At the r2SCAN shifted to the HSE06 gap level, Ac2H2SeS in P-3m1 shows a refractive index at 589 nm (E ⊥ c) of 2.57 and a refractive index nc at 589 nm of 2.53.
According to r2SCAN shifted to the HSE06 gap, YAg5S4 in Immm has a theoretical absorption onset energy minus bandgap of 0.25 eV, a lowest photon energy with direct absorption coefficient α_dir ≥ 10 μm⁻¹ of 2.66 eV, a direct contribution to the absorption coefficient at 589 nm of 6.4 per μm and an ideal solar cell efficiency η (thickness L = 0.5 μm, direct absorption) of 23.9 %.
According to r2SCAN, D022 HfAl3 in I4/mmm has a mean atoms-in-molecules (AIM) charge on Hf of 0.74 e and a mean atoms-in-molecules (AIM) charge on Al of -0.25 e.
At the HSE06 level, YAlTe2 in Pm shows a theoretical direct band gap of 0.41 eV, a theoretical band gap with SOC of 0.18 eV and a theoretical spin-orbit-corrected direct band-gap energy of 0.32 eV.
According to HSE06, BaRhIrGe2 in I-4m2 has a theoretical band-gap energy of 0.00 eV.
At the r2SCAN level, Y4Co7Si6 in Im-3m shows a normalized volume derivative of the magnetic moment, (V/M)(dM/dV) of 3.78 and an inverse volume compressibility of 121 GPa.
At the r2SCAN level, Ca2PtCu3Ga4 in P-4m2 shows a volume of 17.6 A^3/atom.
At the r2SCAN level, Mn4NiAl5 in P4/mmm shows a DOS at EF of 0.38 per eV per atom.
According to r2SCAN shifted to the HSE06 gap, KEuW2O8 in C2/c has a static refractive index n(0) of 1.97, an electronic contribution to the dielectric constant of 3.87, a refractive index at 589 nm of 2.01, a long-wavelength refractive-index anisotropy of 0.046, a birefringence value (Δn) at λ = 589 nm of 0.052 and an Abbe number of 31.
At the r2SCAN+rVV10 shifted to the HSE06 gap level, CsCeTeS in P-6m2 shows a theoretical absorption onset energy minus bandgap of 0.07 eV, a lowest photon energy with direct absorption coefficient α_dir ≥ 10 μm⁻¹ of 3.67 eV, a direct contribution to the absorption coefficient at 589 nm of 0.00 per μm and an ideal solar cell efficiency η (thickness L = 0.5 μm, direct absorption) of 10.1 %.
According to r2SCAN, Mg4Zn7 in C2/m has a bulk resistivity times mean free path along the axis where the product is largest of 32.6 ×10⁻¹⁶ Ω m².
According to r2SCAN, Ti6PdSn2 in P-62m has a normalized volume derivative of the magnetic moment, (V/M)(dM/dV) of 4.09 and an inverse volume compressibility of 114 GPa.
At the r2SCAN+U level, Sr4LaMn5O15 in C2/m shows an energy above the hull (EAH) of 13 meV/atom and a D_calc of 5.96 g cm⁻³.
According to r2SCAN, FrRbAu2 in Amm2 has an average electron effective mass of 0.22 m₀.
At the r2SCAN level, HoMoO4Cl in C2/m (remark: 4f levels left out) shows an energy above the hull (EAH) of 0.0 meV/atom and a D_calc of 5.03 g cm⁻³.
According to r2SCAN+rVV10 shifted to the HSE06 gap, C16H8BrClF3NO in P-1 has a theoretical absorption onset energy minus bandgap of 0.07 eV, a lowest photon energy with direct absorption coefficient α_dir ≥ 10 μm⁻¹ of 3.19 eV, a direct contribution to the absorption coefficient at 589 nm of 0.00 per μm and an ideal solar cell efficiency η (thickness L = 0.5 μm, direct absorption) of 2.5 %.
At the r2SCAN level, molybdenum in Im-3m shows a Bader volume averaged over Mo sites of 15.6 Å^3.
According to r2SCAN, IrPd4Al5 in P4/mmm has a Bader volume averaged over Ir sites of 24.3 Å^3, a Bader volume averaged over Pd sites of 21.5 Å^3 and a Bader volume averaged over Al sites of 6.0 Å^3.
According to r2SCAN, Y5Rh6Zn in Immm has a minimum yttrium–rhodium bond distance d_min of 2.76 Å and a minimum rhodium–zinc bond distance d_min of 2.85 Å.
According to r2SCAN+U, CoZrSbO6 in P42nm has a hole eff. mass (ab plane) of 1.9 m₀ and a m*h,∥c of 2.0 m₀.
According to r2SCAN, Ca2NiPd3Ga4 in P-4m2 has an E_form of -0.67 eV/atom.
According to r2SCAN, Y2Pt4Al3Si in P-4m2 has an imaginary dielectric function ε2 (interband only) at 3 eV of 9.9 and an imaginary dielectric function ε2 (interband only) at 5 eV of 8.3.
According to r2SCAN, Mn2Au3 in I4/mmm (remark: metallic, and in good metals electrons carry most of the heat) has a Pugh's ratio B/G of 3.64, a longitudinal sound velocity of 3.52 km s⁻¹, a vt of 1.58 km s⁻¹, a mean sound velocity vm of 1.78 km s⁻¹, a T_Debye of 208 K and a minimal lattice thermal conductivity (k_min) of 0.57 W/(m·K).
According to r2SCAN, Pt2MnAl in P4/mmm has a Pt 5d orbital occupancy per atom of 9.0, a centroid of the occupied Pt 5d PDOS (EF = 0) of -4.25 eV, a Mn 3d orbital occupancy per atom of 5.5, a centroid of the occupied Mn 3d PDOS (EF = 0) of -3.32 eV, an Al 3p orbital occupancy per atom of 2.3 and a centroid of the occupied Al 3p PDOS (EF = 0) of -4.92 eV.
At the r2SCAN level, Sc4NiPt2 in R-3m shows a L* (CIELAB colour) of 69, a CIE a* of 11, a CIE b* of 8 and a chroma in the CIE L*a*b* colour space of 14.
At the HSE06 level, Ca2ScSe3 in Fddd shows a theoretical band-gap energy of 0.00 eV.
At the r2SCAN level, Ag2Ga4Al3 in P-1 shows a Re εr at 633 nm wavelength of -30 and an ε″(633 nm) of 34.
According to r2SCAN+rVV10, Rb3AgMg2Cl8 in P-3m1 has an average electron effective mass of 0.46 m₀.
At the r2SCAN+U level, Sr3Ni2PuO9 in P-3m1 shows a net magnetization of 0.25 T and a spin polarization at the Fermi level of 100 %.
According to r2SCAN+rVV10, GaZr2Te4 in P2/m has a DOS at EF of 0.40 per eV per atom.
According to r2SCAN shifted to the HSE06 gap, Na2GeOsO6 in P1 has a refractive index at 589 nm at 60° to the c axis of 2.08, a refractive index at 589 nm at 31° to the c axis of 2.19 and an index of refraction at 589 nm along a principal axis tilted 16° from b of 2.67.
At the r2SCAN+U level, NiP2TeO8 in P-1 shows a shear modulus of 22.7 GPa, a modulus of elasticity in tension of 50.5 GPa, a Poisson's ratio of 0.11, a D_calc of 3.89 g cm⁻³, an inverse volume compressibility of 16.8 GPa and an AU of 2.1.